Computed values

DD-r2SCANH with spin-orbit coupling gives Ba2LuSbO6 (Fm-3m) a calculated band gap of 6.71 eV.
r2SCAN+rVV10 gives orthorhombic Pr2CuGe3 (Fmmm) (remark: 4f levels left out) a calculated band gap of 0.00 eV.